First-principles data

formula	symmetry	system	method	remark	result
tetragonal LuPt2Si2	I4/mmm, No. 139	structure optimized with r2SCAN	r2SCAN	-	ballistic conductance per area (across the (001) plane) 0.724 ×10¹⁵ S/m²; ballistic conductance per area (across the (100) plane) 0.619 ×10¹⁵ S/m²; ballistic conductance per area (across the (110) plane) 0.606 ×10¹⁵ S/m²; ballistic conductance per area (across the (101) plane) 0.651 ×10¹⁵ S/m²; ballistic conductance per area (across the (111) plane) 0.625 ×10¹⁵ S/m²
c-silicon	-	Ag_Si center, net spin moment: 1 μB for charge 0, 2 μB for charge -1	DD-r²SCAN	the spin is unsure; such barriers missed their lab check, and real ones can be far lower	Marcus capture barrier (electron capture at charge 0) 0.38 eV
the gas-phase dissociation CCl2BrI⁺ → CCl2I + Br⁺	-	-	ωB97M-V//ωB97X-D3(BJ)	not checked against measurements; the ion is at best metastable	dissociation energy at 0 K 4.30 eV
amorphous SiO2 with 4.1×10¹⁴ OH/cm²	-	reaction [C4H9O3P]H* + HfI4 → [C4H9O3P]HfI3* + HI at a full inhibitor layer of butylphosphonic acid (bound by BuPO3H2 + OH* → PC4H10O3* + H2O; 3.4 per nm²), less one molecule per cell,, surface cell area 1.45 nm², p = 10 Pa	transition-state theory on HSE06-D3(BJ)//r²SCAN+rVV10	not checked against measurements; a chelated product may be lower; from a constrained structure, not a true saddle; one patch of a glass that a learned potential made; the products lie above the transition state; the slab has a lower form; with estimated vibrations	log10 of the net rate per site in s⁻¹, ignoring competing reactions (150 °C) 1.9; log10 of the net rate per site in s⁻¹, ignoring competing reactions (250 °C) 3.9; log10 of the net rate per site in s⁻¹, ignoring competing reactions (350 °C) 3.9
ZrO2:Pr (Pca2₁, 6.25% cation-site substitution, 1.56% of O sites vacant for charge balance)	-	cell and ions relaxed to zero stress, single Zr30Pr2O63 SQS cell	PBEsol	not checked against measurements	lattice constant a 5.281 Å; lattice constant b 5.074 Å; lattice constant c 5.111 Å
gas-phase ion-pair formation e⁻ + TiCpBr2 → TiCpBr⁺ + Br⁻ + e⁻	-	-	PBE0-D3(BJ)//ωB97X-D3(BJ)	not checked against measurements	thermochemical threshold energy at 0 K 7.26 eV
ZrO2:Sr (Pca2₁, 3.12% cation-site substitution, 1.56% of O sites vacant for charge balance)	-	(111) growth plane, -2% biaxial strain, disorder represented by a single quasi-random Zr31SrO63 supercell	HSE06 on r²SCAN+rVV10 geometries	not checked against measurements	calculated band gap (counting any defect levels) 5.1 eV
the reaction HCOOH* → COOH* + H* on Mo(110) precovered with 5.3 Br per nm²	-	1.12 nm² cell	harmonic transition-state theory on optB88-vdW//rev-vdW-DF2	the same calculation in rev-vdW-DF2 missed its lab check on clean surfaces' barriers; the barrier may be too high, as the path starts above the reactants' lowest state; the layer rearranges into a higher form than its reference, and a lower one may exist; any barrier to entering the layer is left out	log10 of the reaction probability per collision from the gas (300 °C, if the layer doesn't block it) 0.0
Mg–Pt pair (neutral atoms, isolated)	-	lowest-energy electronic solution found	scalar-relativistic r²SCAN	-	highest occupied orbital energy (0.25 Å apart) -3.37 eV; highest occupied orbital energy (0.3 Å apart) -3.29 eV; highest occupied orbital energy (0.35 Å apart) -3.96 eV; highest occupied orbital energy (0.4 Å apart) -3.96 eV; highest occupied orbital energy (0.45 Å apart) -4.31 eV; highest occupied orbital energy (0.5 Å apart) -4.70 eV
amorphous indium gallium zinc oxide with an atomic ratio of In:Ga:Zn = 2:1:1	-	O atom (neighbours In at 2.17 Å (which has 6 O), In at 2.18 Å (5 O), In at 2.19 Å (5 O), In at 2.24 Å (6 O)), sample 3, generated by quenching, no defect introduced, smeared by 1 eV, energy axis anchored to the peak position measured for ZnO	r²SCAN with a full core hole	such values missed their lab check; a learned potential made the glass	peak energy of the O K-edge absorption (5th of 5 peaks) 545.2 eV
AlH/CoAl(110) with mixed Al/Co termination	-	-	rev-vdW-DF2	-	net Bader charge on the adsorbate 0.84 e; work function change on adsorption (one adsorbate per 0.91 nm²) 0.05 eV; highest harmonic wavenumber of the adsorbate 1862 cm-1
V_O+H complex in a-InZnO with In:Zn = 1:3	-	charge +1, with H bonded to Zn at 1.84 Å, In at 1.87 Å, Zn at 2.20 Å, and 2.56 Å from the nearest O	r2SCAN	a learned potential made the glass; this method's wavenumbers just missed their lab check	highest harmonic wavenumber of H 1375 cm-1; Bader charge of H -0.44 e